formula & system & functional & remark & adsorption energy (negative if bound) [eV] \\
\hline
Ga(acac)3 adsorbed on α-cristobalite SiO2(101) with 4.9 single silanols per nm² & coverage 0.61 per nm², intact & rev-vdW-DF2//r²SCAN+rVV10 & the same calculation in r2SCAN+rVV10 missed its lab check & -1.25 \\
Sn(OtBu)4 adsorbed on hydroxylated α-Al2O3(0001), with 15.3 bridging OH per nm² & coverage 0.73 per nm², intact & ωB97M-V//r²SCAN+rVV10 & not checked against measurements & -1.07 \\